Computed values

Crystal, Case, Theory, Remark, Result
amorphous SiO2 with 4.1 OH per nm², "reaction OH* + CF3COOH → O2CCF3* + H2O, 1.45 nm² cell, gas at 10 Pa", transition-state theory on rev-vdW-DF2//r2SCAN+rVV10, this method missed its lab check on sticking probabilities; one patch of a glass that a learned potential made; the slab has a lower form, activation energy for reaction out of the adsorbed state from the Arrhenius equation at 250 °C 1.04 eV; log10 of the rate constant from the adsorbed state in s⁻¹ at 250 °C 1.5; log10(k_−1/s⁻¹) for the reverse step at 250 °C 5.1; log10 of the reactive sticking coefficient at 250 °C -8.4
a-Si3N4 with 4.3 NH2/nm² and 4.3 NH/nm², "reaction N-H* + MoCl5 → N-MoCl4* + HCl at a full inhibitor layer of butanoic acid (bound by nPrCOOH + NH2* → C4H7O2* + NH3; 4.3 per nm²), 1.16 nm² surface unit cell, gas-phase pressure of 10 Pa", transition-state theory on r2SCAN+rVV10, "not checked against measurements; from a constrained structure, not a true saddle; its edge-sharing tetrahedra may be unusually reactive; its electronic state is in doubt; one patch of a glass that a learned potential made; the slab has a lower form; with estimated vibrations", "activation energy for reaction out of the adsorbed state from the Arrhenius equation at 400 °C 1.81 eV; log10 of the forward prefactor in s⁻¹ at 400 °C, with the adsorbed state as the initial state 10.7; log10 of the rate constant from the adsorbed state in s⁻¹ at 400 °C -2.9"
amorphous HfO2 surface with an OH density of 6.7 nm⁻², "reaction [C5H13O2Si]* + Hf(MeCp)2Me(OMe) → Me* + [C5H13O2Si]Hf(MeCp)2(OMe)* (Hf(MeCp)2Me(OMe) = methoxo(methyl)bis(methylcyclopentadienyl)hafnium) at a full inhibitor layer of trimethoxy(propyl)silane (bound by Si(nPr)(OMe)3 + H* → SiC5H13O2* + CH4O; 2.5 per nm²), 1.19 nm² surface unit cell, gas-phase pressure of 10 Pa", transition-state theory on r2SCAN+rVV10, "not checked against measurements; from a constrained structure, not a true saddle; one patch of a glass that a learned potential made; with estimated vibrations", "activation energy for reaction out of the adsorbed state from the Arrhenius equation at 250 °C 3.26 eV; log10 of the forward prefactor in s⁻¹ at 250 °C, with the adsorbed state as the initial state 10.8; log10 of the rate constant from the adsorbed state in s⁻¹ at 250 °C -20.6; log10 of the reactive sticking coefficient at 250 °C -32.4"
bare W(110) surface, "reaction MoCl5 → MoCl4* + Cl* at a full inhibitor layer of butanethiol (bound by BuSH → C4H9* + S* + ½ H2; 2.7 per nm²), less one molecule per cell,, 1.48 nm² surface unit cell, gas-phase pressure of 10 Pa", transition-state theory on r2SCAN+rVV10, not checked against measurements; an unconfirmed saddle; with estimated vibrations, "activation energy for reaction out of the adsorbed state from the Arrhenius equation at 400 °C 0.73 eV; log10 of the forward prefactor in s⁻¹ at 400 °C, with the adsorbed state as the initial state 13.2; log10 of the rate constant from the adsorbed state in s⁻¹ at 400 °C 7.7; log10(k_−1/s⁻¹) for the reverse step at 400 °C 7.1; lg(rf / s⁻¹) per site, reverse reaction excluded, T = 400 °C 4.1"
bare Mo(110) surface, "reaction [C4H4N]* + Mo(CO)6 → [C4H4N]Mo(CO)5* + CO at a full inhibitor layer of pyrrole (bound by pyrrole → C4H4N* + ½ H2; 4.6 per nm²), 1.54 nm² surface unit cell, gas-phase pressure of 10 Pa", transition-state theory on rev-vdW-DF2//r2SCAN+rVV10, not checked against measurements; with estimated vibrations, activation energy for reaction out of the adsorbed state from the Arrhenius equation at 250 °C 0.90 eV; log10 of the rate constant from the adsorbed state in s⁻¹ at 250 °C 0.3; log10(k_−1/s⁻¹) for the reverse step at 250 °C 7.6; log10 of the reactive sticking coefficient at 250 °C -12.6
bare TiN(100), "reaction MoO2Cl2 → MoO2Cl* + Cl* at a full inhibitor layer of 3-hexyne (bound by hexyne → C6H9* + ½ H2; 2.8 per nm²), less one molecule per cell,, 1.78 nm² cell, gas at 10 Pa", transition-state theory on optB88-vdW//r2SCAN+rVV10, not checked against measurements; its electronic state is in doubt; with estimated vibrations, "activation energy for reaction out of the adsorbed state from the Arrhenius equation at 400 °C 0.69 eV; log10 of the rate constant from the adsorbed state in s⁻¹ at 400 °C 8.0; lg(rf / s⁻¹) per site, reverse reaction excluded, T = 400 °C 4.2"
Cu2O(100) with 5.6 bridging OH/nm² (model of native copper oxide), "reaction CoCp(CO)2 → C7H4CoO2* + H* (by C-H scission; CoCp(CO)2 = dicarbonyl(cyclopentadienyl)cobalt), 1.43 nm² surface unit cell, gas-phase pressure of 10 Pa", transition-state theory on r2SCAN+rVV10, this method missed its lab check on sticking probabilities; with estimated vibrations, "activation energy for reaction out of the adsorbed state from the Arrhenius equation at 250 °C 1.21 eV; log10 of the forward prefactor in s⁻¹ at 250 °C, with the adsorbed state as the initial state 12.4; log10 of the rate constant from the adsorbed state in s⁻¹ at 250 °C 0.8; log10(k_−1/s⁻¹) for the reverse step at 250 °C -1.5; lg(rf / s⁻¹) per site, reverse reaction excluded, T = 250 °C -5.5"
amorphous WO3 with 4.1 × 10¹⁴ OH/cm² (model of W native oxide), "reaction O-H* + Ru(EtCp)2 → O-Ru(EtCp)* + EtCpH (Ru(EtCp)2 = bis(ethylcyclopentadienyl)ruthenium) at a full inhibitor layer of acetic acid (bound by AcOH + OH* → C2H3O2* + H2O; 3.4 per nm²), less one molecule per cell,, 1.46 nm² surface unit cell, gas-phase pressure of 10 Pa", transition-state theory on rev-vdW-DF2//r2SCAN+rVV10, "not checked against measurements; from a constrained structure, not a true saddle; its electronic state is in doubt; one patch of a glass that a learned potential made; with estimated vibrations", activation energy for reaction out of the adsorbed state from the Arrhenius equation at 250 °C 1.46 eV; log10 of the rate constant from the adsorbed state in s⁻¹ at 250 °C -0.9
clean Si0.5Ge0.5(100)-p(2×2) with buckled dimers, "reaction Si2H6 → SiH2(SiH3)* + H*, 1.22 nm² surface unit cell, gas-phase pressure of 10 Pa", transition-state theory on r2SCAN+rVV10, this method missed its lab check on sticking probabilities; a lower path may exist; one random arrangement of the alloy, "activation energy for reaction out of the adsorbed state from the Arrhenius equation at 250 °C 0.13 eV; log10 of the forward prefactor in s⁻¹ at 250 °C, with the adsorbed state as the initial state 11.3; log10 of the rate constant from the adsorbed state in s⁻¹ at 250 °C 10.0; log10(k_−1/s⁻¹) for the reverse step at 250 °C -1.7; lg(rf / s⁻¹) per site, reverse reaction excluded, T = 250 °C 3.7"
Si(100) (2×1) reconstructed surface with every dimer atom capped by one H, "reaction Si-H* + hexyne → Si-(hexyne·H)* (hexyne = 3-hexyne), 1.18 nm² surface unit cell, gas-phase pressure of 10 Pa", transition-state theory on rev-vdW-DF2//r2SCAN+rVV10, this method missed its lab check on sticking probabilities; a higher saddle may lie on the way; an unconfirmed saddle, activation energy for reaction out of the adsorbed state from the Arrhenius equation at 250 °C 1.02 eV; log10 of the rate constant from the adsorbed state in s⁻¹ at 250 °C 1.5; log10(k_−1/s⁻¹) for the reverse step at 250 °C -11.6; log10 of the reactive sticking coefficient at 250 °C -12.2
bare Cu(111), "reaction Si(nPr)(OMe)3 → C6H15O3Si* + H* (by C-H scission; Si(nPr)(OMe)3 = trimethoxy(propyl)silane), 1.48 nm² cell, gas at 10 Pa", transition-state theory on rev-vdW-DF2//r2SCAN+rVV10, this method missed its lab check on sticking probabilities; with estimated vibrations, activation energy for reaction out of the adsorbed state from the Arrhenius equation at 250 °C 1.29 eV; log10 of the rate constant from the adsorbed state in s⁻¹ at 250 °C -0.2; log10(k_−1/s⁻¹) for the reverse step at 250 °C 7.0; log10 of the reactive sticking coefficient at 250 °C -11.1
amorphous TiO2 surface with an OH density of 4.1 nm⁻², "reaction [C4H9S]* + MoCl5 → Cl* + [C4H9S]MoCl4 at a full inhibitor layer of butanethiol (bound by BuSH + OH* → C4H9S* + H2O; 2.7 per nm²), 1.46 nm² surface unit cell, gas-phase pressure of 10 Pa", transition-state theory on optB88-vdW//r2SCAN+rVV10, "not checked against measurements; from a constrained structure, not a true saddle; one patch of a glass that a learned potential made; the products lie above the transition state; with estimated vibrations", activation energy for reaction out of the adsorbed state from the Arrhenius equation at 400 °C 0.18 eV; log10 of the rate constant from the adsorbed state in s⁻¹ at 400 °C 11.8; log10 of the reactive sticking coefficient at 400 °C 0.0
AlN(0001) with 3/4 ML NH2 and 1/4 ML NH3 on the top-layer Al atoms, "reaction N-H* + Hf(MeCp)2Me2 → N-Hf(MeCp)2Me* + CH4 (with that N pulled off the surface in the product's settled form, so that the unit has no bond to the surface; Hf(MeCp)2Me2 = dimethylbis(methylcyclopentadienyl)hafnium), 1.00 nm² surface unit cell, gas-phase pressure of 10 Pa", transition-state theory on rev-vdW-DF2//r2SCAN+rVV10, this method missed its lab check on sticking probabilities; the polar slab has an unscreened field; the saddle covers only part of the step, activation energy for reaction out of the adsorbed state from the Arrhenius equation at 250 °C 2.01 eV; log10 of the rate constant from the adsorbed state in s⁻¹ at 250 °C -7.9; log10 of the reactive sticking coefficient at 250 °C -20.1
bare Ru(0001) surface, "reaction Mo(NMe2)4 → C8H23MoN4* + H* (by C-H scission; Mo(NMe2)4 = tetrakis(dimethylamido)molybdenum), 1.01 nm² surface unit cell, gas-phase pressure of 10 Pa", transition-state theory on r2SCAN+rVV10, this method missed its lab check on sticking probabilities; crowded by its periodic images, "activation energy for reaction out of the adsorbed state from the Arrhenius equation at 250 °C 0.22 eV; log10 of the forward prefactor in s⁻¹ at 250 °C, with the adsorbed state as the initial state 13.0; log10 of the rate constant from the adsorbed state in s⁻¹ at 250 °C 10.8; log10(k_−1/s⁻¹) for the reverse step at 250 °C 3.8; log10 of the reactive sticking coefficient at 250 °C 0.0"
"amorphous MoO3 with 4.1 OH per nm² (a model of molybdenum's native oxide), carrying the product of O-H* + MoO2Cl2 → O-MoO2Cl* + HCl", "reaction MoO2Cl* + H2 → MoHO2* + HCl, 1.46 nm² surface unit cell, gas-phase pressure of 10 Pa", transition-state theory on HSE06-D3(BJ)//r2SCAN+rVV10, "not checked against measurements; an approximate top, which may be no true saddle; one patch of a glass that a learned potential made; the precursor's own reaction is doubtful; with estimated vibrations", activation energy for reaction out of the adsorbed state from the Arrhenius equation at 250 °C 1.20 eV; log10 of the rate constant from the adsorbed state in s⁻¹ at 250 °C -2.2; log10(k_−1/s⁻¹) for the reverse step at 250 °C 9.2; log10 of the reactive sticking coefficient at 250 °C -14.3
amorphous Al2O3 surface with an OH density of 7.2 nm⁻², "reaction O-H* + MoCl5 → O-MoCl4* + HCl at a full inhibitor layer of 1,2,4-triazole (bound by triazole + OH* → C2H2N3* + H2O; 2.7 per nm²), less one molecule per cell,, 1.11 nm² surface unit cell, gas-phase pressure of 10 Pa", transition-state theory on optB88-vdW//r2SCAN+rVV10, not checked against measurements; one patch of a glass that a learned potential made; the slab has a lower form; with estimated vibrations, activation energy for reaction out of the adsorbed state from the Arrhenius equation at 400 °C 0.53 eV; log10 of the rate constant from the adsorbed state in s⁻¹ at 400 °C 9.2; log10(k_−1/s⁻¹) for the reverse step at 400 °C 7.9; log10 of the reactive sticking coefficient at 400 °C 0.0